Formula  Symmetry  System  Method  Result
HfAu2Cu  P4/mmm  -  mBEEF  heat of formation -0.40 eV atom⁻¹
Cd3SbBr3  Pm, No. 6  -  MACE-MPA-0 (machine-learned potential)  heat of formation -0.66 eV atom⁻¹
Ga3Ni3Co3ZrHf2  Imm2, No. 44  -  DFT-PBEsol  average distance from Zr to its 8 nearest neighbors 2.601 angstrom
YAgAs  P-6m2  on the lattice of YPdAs  DFT-PBEsol  basal-plane ρλ 15.47 10⁻¹⁶ Ω m²; (ρλ)_c 12.77 10⁻¹⁶ Ω m²